3C-SiC in F4̄3m, Cu in an interstitial position (Cuᵢ), q = +1, n_def = 1 × 10²⁰ cm⁻³, no scattering by free carriers by HSE06 (partly with r2SCAN force constants) + T-matrix and Boltzmann transport (remark: the same calculation in r2SCAN missed its lab check on dopants that give free carriers; the defect's scattering is probably a little low; may not be converged in the phonon mesh) => lattice thermal conductivity at 300 K with defect scattering from force-constant changes only (defect mass neglected) 342 W m-1 K-1